Calculated properties

| Formula | Space group | System | Functional | Remark | Result |
|---|---|---|---|---|---|
| AgAuCl₆Fr₂ | I4/mmm | - | PBEsol | - | E_f -1.13 eV atom⁻¹ |
| Fe₄GaMnNi₂ | Amm2 | - | r²SCAN | - | magnetization M 1.98 μB/atom |
| AlGa3NPAs2 | Cm | - | PBEsol | - | E_f -0.36 eV atom⁻¹ |
| Ba2Cu2O3 | C2/m | - | r²SCAN | - | calculated smallest direct gap 2.369 eV |
| GeSc₂Te | P6₃/mmc | Ge-site Sb, 1 of 8 replaced | PBEsol | - | DOS near EF (about ±0.4 eV) 0.318 states/eV per atom |
| In₅PS₃Sb₂ | Pmm2 | - | r²SCAN | - | calculated electronic band gap 0.44 eV |
| SnTi₂ | P6₃/mmc | - | WC+SOC | doubtful: the average over energy may be far from the value at the Fermi level itself, and can even change the other way | DOS near EF (about ±0.4 eV) 0.959 states/eV per atom |
| Br₆CsMnSc | P312 | (112̄0) facet, d_slab = 6.8 Å | r²SCAN | - | largest on-site spin moment 4.444 Bohr magnetons |
| Ca₂MgO₆Ru | C2/m | - | r²SCAN | - | DOS near EF (about ±0.4 eV) 0.288 states/eV per atom; spin polarization ratio near the Fermi energy 98.48 %; largest on-site spin moment 1.225 Bohr magnetons |
| Au₂PtSc₄Zn | R3̄m | Pt-site Ga, 1 of 4 replaced | r²SCAN | - | unit-cell parameter a 4.737 angstrom; c 23.29 angstrom; average bond length at the dopant site (8 nearest neighbors) 2.916 angstrom; volume change per atom 0.397 % |
| hafnium triselenide | - | neutral Se-site vacancy (4-fold site) in a sheet, 32-atom cell, Hf-rich growth conditions | r²SCAN | doubtful | E_f 1.28 eV |
| ordered In₀.₅Ga₀.₅As | R3̄m | (112̄0) facet, d_slab = 9.6 Å | SG4 | - | DOS near EF (about ±0.2 eV) 0.222 states/eV per atom |
| Fe3Al2Ge | P63/mmc | - | PBEsol | without LO-TO splitting | highest Γ-point phonon frequency 407 cm-1 |
| CoC₄N₂H₈O₄ | C2/m | sheet, 2 monolayers | r2SCAN+rVV10 | - | magnetization M 0.16 μB/atom |
| HfSSe | C2/c | sheet, 1-layer | r2SCAN+D3(BJ) | - | directional harmonic mean hole mass ⟨1/mh*⟩⁻¹ 0.239 m₀ |
| LaNiS₃Sc | P2₁/m | neutral S-site vacancy (6-fold site), 24-atom simulation cell | mBEEF | doubtful | total magnetic moment per cell 0.148 Bohr magnetons; largest on-site spin moment 0.055 Bohr magnetons |